DFT results

PET-MAD-S 1.6 (machine-learned potential) gives BaPdBi2 (Cmcm) a modulus of rigidity (Hill average) of 16.97 GPa, a Young's modulus E in the Hill approximation of 45.88 GPa, a Poisson's ratio νH in the Hill approximation of 0.351, a longitudinal acoustic velocity (polycrystalline average) of 2.897 km/s, an aggregate shear-wave velocity VS of 1.387 km/s and an elastic Debye temperature θD of 147.6 K.
MACE-MPA-0 (machine-learned potential) predicts that InSrClBr2 (P21/m, #11) has a modulus of rigidity (Hill average) of 6.00 GPa, a Young's modulus E in the Hill approximation of 15.89 GPa, a Poisson's ratio νH in the Hill approximation of 0.324, a longitudinal acoustic velocity (polycrystalline average) of 2.540 km/s, an aggregate shear-wave velocity VS of 1.297 km/s and an elastic Debye temperature θD of 129.8 K.
PET-OMAD-S (machine-learned potential) predicts that ilmenite-type ZnGeO3 (R-3) has a modulus of rigidity (Hill average) of 53.39 GPa, a Young's modulus E in the Hill approximation of 145.8 GPa, an elastic stiffness c11 of 349.1 GPa, an elastic stiffness c12 of 155.4 GPa, an elastic stiffness c13 of 99.63 GPa and an elastic stiffness c33 of 253.9 GPa.
PET-OMat-S (machine-learned potential) gives CuPdRhZr (Pmmm, #47) a modulus of rigidity (Hill average) of 76.40 GPa, a Young's modulus E in the Hill approximation of 199.3 GPa, a Poisson's ratio νH in the Hill approximation of 0.304, a longitudinal acoustic velocity (polycrystalline average) of 5.253 km/s, an aggregate shear-wave velocity VS of 2.787 km/s and an elastic Debye temperature θD of 373.0 K.